| Crystal | Case | Method | Length of the shortest adsorbate-to-surface N-Rh bond [Å] |
|---|---|---|---|
| N-(trimethylsilyl)dimethylamine on clean Rh(111) | coverage 1.01 per nm², intact | rev-vdW-DF2 | 2.29 |